DFT results

Crystal  System  Method  EA [eV]  lab value
rutile hafnium(IV) oxide(001) slab  9.6 Å thick layer  DFT-LDA  2.57  HfO2 (phase not stated): electron affinity 2.5 eV